Computed values

Crystal, Symmetry, Method, Result
Zr3N2, R-3c, r2SCAN meta-GGA, width of the energy window where the principal components of Re ε differ in sign 0.00 eV; chroma 5; CIE 1976 lightness (L*) 70; CIELAB red–green component 5; b* (yellowness/blueness) 0.0; lowest of the three principal plasma energies 2.69 eV
CaAu, Cmcm, r2SCAN+rVV10, width of the energy window where the principal components of Re ε differ in sign 0.00 eV; chroma 15; CIE 1976 lightness (L*) 74; CIELAB red–green component 13; b* (yellowness/blueness) 7; lowest of the three principal plasma energies 4.12 eV
Pt5Cu2Sn, P4/mmm, r2SCAN meta-GGA, width of the energy window where the principal components of Re ε differ in sign 0.00 eV; chroma 3; CIE 1976 lightness (L*) 81; CIELAB red–green component 3; b* (yellowness/blueness) 1; lowest of the three principal plasma energies 4.65 eV
HfOsSi, Ima2, r2SCAN meta-GGA, width of the energy window where the principal components of Re ε differ in sign 0.14 eV; chroma 4; CIE 1976 lightness (L*) 74.8; CIELAB red–green component 1; b* (yellowness/blueness) -4; lowest of the three principal plasma energies 1.60 eV
Cu2HgSnTe4, I-42m, r2SCAN meta-GGA, width of the energy window where the principal components of Re ε differ in sign 0.00 eV; chroma 2; CIE 1976 lightness (L*) 64.5; CIELAB red–green component 1; b* (yellowness/blueness) -1; solar absorption efficiency of a flat surface 64 %
Mn3As, Cmcm, r2SCAN meta-GGA, width of the energy window where the principal components of Re ε differ in sign 0.00 eV; chroma 5; CIE 1976 lightness (L*) 74; CIELAB red–green component -2; b* (yellowness/blueness) 4; lowest of the three principal plasma energies 0.61 eV
Y4SnTe3, Cmmm, r2SCAN meta-GGA, width of the energy window where the principal components of Re ε differ in sign 0.00 eV; chroma 5; CIE 1976 lightness (L*) 64; CIELAB red–green component -2; b* (yellowness/blueness) 4; lowest of the three principal plasma energies 4.06 eV
T2-phase Ta5GeB2, -, r2SCAN meta-GGA, width of the energy window where the principal components of Re ε differ in sign 0.00 eV; chroma 3; CIE 1976 lightness (L*) 76; CIELAB red–green component 1; b* (yellowness/blueness) 3; lowest of the three principal plasma energies 3.50 eV
NaAuTe, P6_3/mmc, r2SCAN meta-GGA, width of the energy window where the principal components of Re ε differ in sign 0.00 eV; chroma 5.1; CIE 1976 lightness (L*) 60; CIELAB red–green component 1; b* (yellowness/blueness) -5; solar absorption efficiency of a flat surface 70 %
Fe3CoB4, Pm, r2SCAN meta-GGA, width of the energy window where the principal components of Re ε differ in sign 0.00 eV; chroma 4; CIE 1976 lightness (L*) 78; CIELAB red–green component -2; b* (yellowness/blueness) 4; lowest of the three principal plasma energies 1.25 eV
CoRu6Si, P4/mmm, r2SCAN meta-GGA, width of the energy window where the principal components of Re ε differ in sign 0.00 eV; chroma 1; CIE 1976 lightness (L*) 87; CIELAB red–green component -1; b* (yellowness/blueness) 1; lowest of the three principal plasma energies 3.32 eV
Ta2N, P-31m, r2SCAN meta-GGA, width of the energy window where the principal components of Re ε differ in sign 0.00 eV; chroma 4; CIE 1976 lightness (L*) 77; CIELAB red–green component -1; b* (yellowness/blueness) 4; lowest of the three principal plasma energies 3.28 eV
Y2Ge3, Immm, r2SCAN meta-GGA, width of the energy window where the principal components of Re ε differ in sign 0.00 eV; chroma 1; CIE 1976 lightness (L*) 79; CIELAB red–green component -1; b* (yellowness/blueness) 0.0; lowest of the three principal plasma energies 3.13 eV
Ni3GeS, Pmc21, r2SCAN+rVV10, width of the energy window where the principal components of Re ε differ in sign 0.00 eV; chroma 2; CIE 1976 lightness (L*) 78; CIELAB red–green component -2; b* (yellowness/blueness) 2; lowest of the three principal plasma energies 2.09 eV
CaAg2Ga, Pnma, r2SCAN meta-GGA, width of the energy window where the principal components of Re ε differ in sign 0.00 eV; chroma 2; CIE 1976 lightness (L*) 83; CIELAB red–green component -1; b* (yellowness/blueness) -2; lowest of the three principal plasma energies 2.17 eV
Ta3Si2, P4/mbm, r2SCAN meta-GGA, width of the energy window where the principal components of Re ε differ in sign 0.00 eV; chroma 6; CIE 1976 lightness (L*) 79; CIELAB red–green component -1; b* (yellowness/blueness) 6; lowest of the three principal plasma energies 2.99 eV
Ca2IrO4, P-62m, r2SCAN meta-GGA, width of the energy window where the principal components of Re ε differ in sign 0.46 eV; chroma 4; CIE 1976 lightness (L*) 49; CIELAB red–green component -4; b* (yellowness/blueness) -1; solar absorption efficiency of a flat surface 82 %
alpha-WB, I41/amd, r2SCAN meta-GGA, width of the energy window where the principal components of Re ε differ in sign 0.00 eV; chroma 2; CIE 1976 lightness (L*) 83.3; CIELAB red–green component -2; b* (yellowness/blueness) 0.0; lowest of the three principal plasma energies 4.94 eV
La2Cu2Sn, P4/mbm, r2SCAN meta-GGA, width of the energy window where the principal components of Re ε differ in sign 0.00 eV; chroma 5; CIE 1976 lightness (L*) 78; CIELAB red–green component 0.00; b* (yellowness/blueness) 5; lowest of the three principal plasma energies 3.00 eV
Nb4SiC2, Cmcm, r2SCAN meta-GGA, width of the energy window where the principal components of Re ε differ in sign 0.00 eV; chroma 6; CIE 1976 lightness (L*) 80; CIELAB red–green component 1; b* (yellowness/blueness) 6; lowest of the three principal plasma energies 2.78 eV
Y2NiGe6, Amm2, r2SCAN meta-GGA, width of the energy window where the principal components of Re ε differ in sign 0.00 eV; chroma 2; CIE 1976 lightness (L*) 81; CIELAB red–green component 0.00; b* (yellowness/blueness) 2; lowest of the three principal plasma energies 2.31 eV
TaNb4Sb4, I4/m, r2SCAN+rVV10, width of the energy window where the principal components of Re ε differ in sign 0.00 eV; chroma 3; CIE 1976 lightness (L*) 75; CIELAB red–green component 0.00; b* (yellowness/blueness) 3; lowest of the three principal plasma energies 2.47 eV
Zr4InC3, P6_3/mmc, r2SCAN meta-GGA, width of the energy window where the principal components of Re ε differ in sign 0.00 eV; chroma 5; CIE 1976 lightness (L*) 75; CIELAB red–green component 0.00; b* (yellowness/blueness) 5; lowest of the three principal plasma energies 1.64 eV
Ta4CN3, Pm-3m, r2SCAN meta-GGA, width of the energy window where the principal components of Re ε differ in sign 0.00 eV; chroma 6; CIE 1976 lightness (L*) 96; CIELAB red–green component -2; b* (yellowness/blueness) 5; lowest of the three principal plasma energies 9.65 eV